Calculated properties

r2SCAN+SOC gives Rb4Mg3H10 (Cmce) a spin-orbit-induced spin splitting in the valence band of 0.00 meV, a valence-band spin-splitting coefficient α of 0.00 eV Å, a spin-orbit-induced spin splitting in the conduction band of 0.00 meV and a spin-splitting parameter α of the conduction band of 0.00 eV Å.

r2SCAN predicts that La2Rh4ZnSn3 (No. 115) has a formation enthalpy of -0.76 eV/atom.

r2SCAN predicts that Ca3Ag3AsP2 (No. 189) has a V/N of 20.4 Å^3/atom.

r2SCAN gives YSc2HfS6 (R3) a total magnetic moment per atom of 0.09 μB per atom.

r2SCAN gives Cu4TeSe2S (No. 82) a DOS at the Fermi level of 0.70 per eV per atom.

r2SCAN+rVV10 gives RbTlSrCl6 (No. 163) a V/N of 33.3 Å^3/atom.

r2SCAN+U shifted to the HSE06 gap predicts that Co(SO4)2 (No. 1) has a RI at 589 nm (18° from the c axis) of 1.84, a real part of the refractive index at 589 nm with the electric field 40° off the a axis of 1.96 and a n(589 nm) at 41° from the b axis of 2.27.

r2SCAN shifted to the HSE06 gap gives ScTaO4 (No. 15) a static index of refraction (electronic only) of 2.13, an ε∞ of 4.56, a 589 nm refractive index of 2.18, a long-wavelength birefringence of 0.123, a 589 nm birefringence of 0.132 and an Abbe number of 38.

r2SCAN+rVV10 gives FrSrSb (No. 129) a me* of 0.21 m₀.

r2SCAN gives Sr2Rh4AgSn3 (No. 115) a principal EFG component Vzz at the Sr site of 1.48 ×10²¹ V/m², an EFG asymmetry (Sr) of 0.23, a modulus of the strontium nuclear quadrupole coupling e²Qq/h of 10.9 MHz, a frequency of the uppermost Sr NQR line of 1.81 MHz, a principal EFG component Vzz at the Ag site of 1.25 ×10²¹ V/m² and an EFG asymmetry (Ag) of 0.00.

r2SCAN predicts that CaCu3Ga4 (No. 123) has a smallest copper–copper separation d_min of 2.42 Å, a Cu–Ga nearest-neighbor distance of 2.48 Å and a Ca–Cu nearest-neighbor distance of 3.13 Å.

r2SCAN+rVV10 predicts that K2Li2TiSe4 (I-42m) has an energy separation ΔE to the next valence band of 0.01 eV.